a-Si<sub>3</sub>N<sub>4</sub> surface model with 4.3 NH<sub>2</sub> sites and 4.3 NH sites per nm², etch step (*N)SiF3 + HF(g) + H2O(g) → *NH + H2O(g) + SiF4(g) (HF breaking the last Si-N back bond, with H2O as the proton's relay; once the site has reacted with 2 HF; the site also has a dative bond to *NH2), 1.16 nm² surface cell, reaction at Si breaking its 1.72 Å bond, initial-state bond distances 1.61, 1.61, 1.63 Å (F) and 1.72, 2.15 Å (N)
functional: transition-state theory on rev-vdW-DF2//r²SCAN+rVV10
remark: r2SCAN+rVV10 missed its lab check on barriers; a higher saddle may lie on the way; its edge-sharing tetrahedra may be unusually reactive; one patch of a glass that a learned potential made; one site of one small amorphous model; the surface is metastable, as it has a lower form
log10 of the elementary-step rate constant in s⁻¹ from the adsorbed state at T = 25 °C: -14.2
log10 of the elementary-step rate constant in s⁻¹ from the adsorbed state at T = 250 °C: -3.3
log10 of the elementary-step rate constant in s⁻¹ from the adsorbed state at T = 600 °C: 2.4

a-SiO<sub>2</sub> slab with a surface OH concentration of 4.1 per nm², reaction O-H* + O-B(OiPr)2* → (O)2B(OiPr)* + iPrOH (later ligand exchange; following O-H* + B(OiPr)3 → O-B(OiPr)2* + iPrOH; the grafted B is bonded to one O of the surface), in-plane supercell area of 1.45 nm²
functional: transition-state theory on RPBE//r²SCAN+rVV10
remark: r2SCAN+rVV10 missed its lab check on barriers; one patch of a glass that a learned potential made
lg(k/s⁻¹) for passage through the transition state at 100 °C: 0.9
lg(k/s⁻¹) for passage through the transition state at 200 °C: 3.3
lg(k/s⁻¹) for passage through the transition state at 300 °C: 4.8
lg(k/s⁻¹) for passage through the transition state at 400 °C: 5.9

Ge(001) 2×1 surface without co-adsorbates, reaction AsHC(CH3)3* → AsH* + H* + CH2C(CH3)2(g) (β-hydride elimination; the group's β H atom goes to a surface Ge atom that is two bonds from its site) at the two atoms of one dimer (Ge-AsHC(CH3)3 and Ge-H), A = 2.56 nm² per surface cell
functional: transition-state theory on r²SCAN+rVV10
remark: not checked against measurements; a lower path may exist
log10[k(300 °C)/s⁻¹]: -5.9
log10[k(400 °C)/s⁻¹]: -3.0
log10[k(500 °C)/s⁻¹]: -0.9